formula	symmetry	system	functional	result
Hf₂ZrSnO₈	Pmm2, no. 25	-	PBEsol	lowest optical phonon frequency at Γ (imaginary shown as negative) -59.02 cm^-1
AlH₃	Pnnm, no. 58	uniaxial strain ε = +2% along [100]	PBEsol	lowest optical phonon frequency at Γ (imaginary shown as negative) 111.4 cm^-1; average electronic part of the relative permittivity 4.254